Calculated properties

Formula & Space group & Theory & Remark & n(589 nm) \\
\hline
B$_5$N$_3$Sb$_2$ & Imm2 & rSCAN & doubtful & 1.333 \\